We ran r2SCAN+rVV10 on Ti6Sn4W3MoO32 (P1) and found that its D_calc is 6.17 g/cm3, its energy above the lowest-energy combination of other phases is 40 meV/atom and its cohesive energy (E_coh) is 6.18 eV per atom.